α-AlF3(01-12) with one added AlF3 unit, ligand transfer F* + BCl3 → Cl* + BFCl2, which hands Cl to the added Al atom (originally bonded to 5 F; already with 2 Cl in place of as many F), 1.92 nm² cell | RPBE//r²SCAN+rVV10 (remark: not checked against measurements; a state may be metastable) | reaction energy from the separated reactants to the separated products, in the surface's lowest form found: -0.04 eV
nickel monosilicide (space group Pnma), vacancy-mediated migration of Li, on Si's site, paired with a vacancy of Si, axes b < a < c | DFT-r2SCAN | Q<sub>Bader</sub>(Li), lowest-energy state: 0.84 e | Li magnetic moment in the lowest-energy configuration: 0.0 μB | ground-state relaxation volume: -6.6 Å³ | shortest Li-Ni distance in the lowest-energy state: 2.39 Å | shortest Li-Si distance in the lowest-energy state: 2.64 Å
MgO (rock salt), (111) film at +2% biaxial strain, space group R-3m | DFT-PBEsol (remark: not checked against measurements) | calculated energy gap: 4.20 eV
amorphous SiO2 with 4.1 OH per nm², reaction Ru(chd)(CO)3 → Ru(chd)(CO)2* + CO (Ru(chd)(CO)3 = tricarbonyl(1,3-cyclohexadiene)ruthenium) at a full inhibitor layer of trimethoxy(propyl)silane (bound by Si(nPr)(OMe)3 + H* → SiC5H13O2* + CH4O; 2.8 per nm²), less one molecule per cell,, 1.45 nm² cell | optB88-vdW//r²SCAN+rVV10 (remark: not checked against measurements; an unconfirmed saddle; one patch of a glass that a learned potential made; the slab has a lower form) | ΔE<sub>TS</sub> (vs. separated reactants): 0.53 eV | surface reaction barrier starting from the adsorbed state: 1.51 eV | change in transition-state energy on inhibition, inhibited minus uninhibited, most favourable site on each surface: -0.05 eV
O at the coincidence interface of Mo(110) with Ru(0001), most stable interstitial site, one solute atom per 1.05 nm², matched at 15:16 surface cells, rotated by 24.7°, Ru strained by 3% and 0.9% | DFT-r2SCAN (remark: not checked against measurements; an idealized interface, with no sites tried inside the Ru) | ΔE<sub>seg</sub> from a bulk Mo interstitial site (negative = attractive): -1.08 eV
Cu2O(100) with 5.6 bridging OH per nm² (a model of copper's native oxide), reaction [C2H3O2]* + HfCl4 → Cl* + [C2H3O2]HfCl3* at a full inhibitor layer of acetic acid (bound by AcOH + OH* → C2H3O2* + H2O; 5.6 per nm²), 1.43 nm² cell, gas at 10 Pa | transition-state theory on r²SCAN+rVV10 (remark: not checked against measurements; from a constrained structure, not a true saddle; the top lies beyond the product, and no barrier on the way was located; with estimated vibrations) | log10 of the prefactor of the reaction from the adsorbed state in s⁻¹ at 250 °C: 13.1
perovskite-phase NaTaO<sub>3</sub>, (001) film at -2% biaxial strain, space group Pnma | DFT (LDA) (remark: not checked against measurements) | strain energy relative to the unstrained cell: 47.8 meV per formula unit | mean in-plane stress σ<sub>∥</sub> (tension positive): -6.6 GPa
bare Ru(0001) versus amorphous Si3N4 with 4.3 NH2 and 4.3 NH per nm², initial uptake of bis(ethylcyclopentadienyl)ruthenium after the inhibitor N,N-dimethylaniline (100 Pa; a layer with a one-molecule gap in each cell wherever it stays), precursor at 10 Pa | transition-state theory on rev-vdW-DF2//r²SCAN+rVV10 (no better than guessing on published processes) (remark: this method missed its lab check on sticking probabilities; first steps on ideal surfaces, not a film's selectivity; one patch of a glass that a learned potential made; the slab has a lower form; this approach missed its lab check on selectivity; uptake on Ru(0001) is rough; uptake on Si3N4 is rough) | log10 of the ratio of the uptake rate on Ru(0001) to that on Si<sub>3</sub>N<sub>4</sub> at 150 °C: 24.3 | log10 of the ratio of the uptake rate on Ru(0001) to that on Si<sub>3</sub>N<sub>4</sub> at 250 °C: 20.7 | log10 of the ratio of the uptake rate on Ru(0001) to that on Si<sub>3</sub>N<sub>4</sub> at 350 °C: 18.2
amorphous oxide with a metal composition of In:Ga:Zn = 3:1:1, O atom (bonded to 3 In and 1 Zn; 2.77 Å from the defect) at an O vacancy holding one H (charge -1; as H on metal; the missing O was bonded to 3 In; nearest metals In at 1.8 Å, In at 2.0 Å, In at 2.5 Å, Zn at 2.6 Å and In at 3.6 Å) | DFT-r2SCAN (remark: not checked against measurements; a learned potential made the glass; metals trap two of the electrons, and in HSE06 such forms are almost never as stable as charge +1; without the cell's charged background, about 0.2 eV higher per unit of positive charge; with the core hole its sign may differ) | O 1s binding energy shift in the initial-state approximation, relative to the O mean in the pristine film: 0.03 eV | initial-state O 1s core-level binding energy shift relative to the same atom in the defect-free structure: 0.10 eV
clean (110) facet of Mo, reaction Mo(NMe2)4 → C8H23MoN4* + H* (by C-H scission; Mo(NMe2)4 = tetrakis(dimethylamido)molybdenum) at a full inhibitor layer of acetylacetone (enol) (bound by Hacac → C5H7O2* + ½ H2; 3.3 per nm²), less one molecule per cell,, 1.54 nm² cell | optB88-vdW//r²SCAN+rVV10 (remark: not checked against measurements) | adsorbed-product state energy with respect to the isolated reactants: -0.98 eV
ZrO<sub>2</sub> in the polar orthorhombic Pca2_1 structure doped with Sn at 6.25% of cation sites and containing uncompensated O vacancies at 3.12% of O sites, stress-free, one quasi-random Zr30Sn2O62 cell | DFT-PBEsol (remark: not checked against measurements) | a-axis lattice constant: 5.277 Å | b-axis length: 5.037 Å | lattice parameter c: 5.091 Å
aqueous conversion of Si(NH<sub>2</sub>)<sub>2</sub>(NHSiH<sub>3</sub>)<sub>2</sub> and H<sub>3</sub>PO<sub>4</sub> into NH<sub>3</sub> and Si(NH<sub>2</sub>)(NHSiH<sub>3</sub>)<sub>2</sub>(OP(O)(OH)<sub>2</sub>), undissociated molecules at 1 mol/L in pure water, no explicit solvent | LC-ωPBE-D3(BJ)/SMD//B3LYP-D4 (remark: checked against only a few measurements) | Gibbs free energy change for the reaction at 25 °C: -75.9 kJ/mol
GaF3(01-12) with one added GaF3 unit, reaction Ga* + F* + Hhfac(g) → Ga(hfac)* + HF(g) at the added Ga atom (originally bonded to 6 F), 2.01 nm² cell | HSE06-D3(BJ)//r²SCAN+rVV10 (remark: not checked against measurements) | reaction energy of the ligand uptake step: -0.49 eV
2H-aluminum nitride, Mn<sub>Al</sub>, charge -1, 5 unpaired electrons, no free-carrier scattering, 1e20 defects/cm³ | HSE06 (partly with r²SCAN force constants) + T-matrix and Boltzmann transport (remark: the same calculation in r2SCAN missed its lab check on dopants that give free carriers; the defect's scattering is probably a little low; leaves out scattering by the defect's spin or reorientation) | lattice thermal conductivity perpendicular to the c axis at 300 K: 173 W/mK | lattice thermal conductivity along the c axis at 300 K: 167 W/mK
reaction 31 NiCp(NO)(g) + 6 Si2Cl6(g) + 67/2 H2(g) → Ni31Si12(s) + 31 CpH(g) + 31 NO(g) + 36 HCl(g) | RPBE//rev-vdW-DF2 (remark: this method missed its lab check, putting depositions too far uphill) | electronic energy change of the reaction, ΔE: 35.15 eV | reaction Gibbs energy at 200 °C with all gaseous species at partial pressures of 1 bar: 12.31 eV | reaction Gibbs energy at 300 °C with all gaseous species at partial pressures of 1 bar: 7.48 eV | reaction Gibbs energy at 400 °C with all gaseous species at partial pressures of 1 bar: 2.78 eV
Rh–Hg pair (neutral atoms, isolated), lowest electronic state found, classical scattering by the repulsive part of the potential, by centre-of-mass energy | scalar-relativistic Hartree-Fock (remark: not checked against measurements) | cross section for momentum transfer at an energy of 100 eV: 5.66 Å² | cross section for momentum transfer at an energy of 300 eV: 3.61 Å² | cross section for momentum transfer at an energy of 1000 eV: 2.09 Å² | cross section for momentum transfer at an energy of 3000 eV: 1.18 Å²